Calculated properties

## Ge1 O5 Ti1 Zn1 (space group C2/c, #15)
DFT-HSE06 results
V/N: 12.1 Å3/atom

## chalcopyrite CdGeAs2 (space group I-42d, #122)
PET-MAD-S 1.6 (machine-learned potential) results
V/N: 25.3 Å3/atom

## C1 Te2 (space group Cmce, #64)
r²SCAN+D3(BJ) results
V/N: 34.1 Å3/atom

## Ge2 S1 Se2 Sn1 (space group C2, #5), C2 order with 50% unlike pairs
PET-OMAD-S (machine-learned potential) results
V/N: 22.6 Å3/atom